Computed values

Q: What does r²SCAN+rVV10 on r²SCAN geometries give for cleavage fracture on (0001) planes in Sc (P63/mmc, hexagonal) (cleaved between atomic layers spaced 2.59 Å apart) (remark: not checked against measurements)?
A: The relaxed W_sep (1×1 cell, total for the two surfaces) is 3.02 J/m2, the ideal work of separation W_sep to create two unrelaxed surfaces is 3.03 J/m2 and the critical stress σ_c for rigid cleavage, estimated at the r²SCAN peak-stress opening is 12.0 GPa.

Q: What does PBEsol on rescaled r²SCAN geometries give for cleavage through a sheet of Re on Rh sites in the (111) plane of Rh (Fm-3m) (4.0 Re per nm² or 1 per 4 primitive cells of the plane, neutral cell, cut between atomic planes 2.19 Å apart) (remark: not checked against measurements; may be of another magnetic state)?
A: The relaxed cleavage energy (sum over both faces) is 5.22 J/m2.

Q: What does RPBE on rescaled r²SCAN geometries give for (111) cleavage with Ru replacing Cu atoms at the fracture plane in Cu (Fm-3m, cubic) (1 Ru per primitive in-plane unit cell (planar density 18.09 × 10¹⁴ cm⁻²), electrically neutral cell, fracture plane between layers originally 2.06 Å apart) (remark: not checked against measurements; may be of another magnetic state)?
A: The relaxed cleavage energy (sum over both faces) is 2.92 J/m2.